Simulation summary

Crystal & Symmetry & System & Method & Remark & Highest optical phonon frequency at Γ [1/cm] \\
\hline
InAu$_{2}$Sb & R$\bar{3}$m, no. 166 & +0.8% strain applied along the [1$\bar{1}$00] axis & PET-OMat-S (machine-learned potential) & doubtful: it relaxed to a cell whose proportions differ from the given one's by over 8%; without LO-TO splitting & 101 \\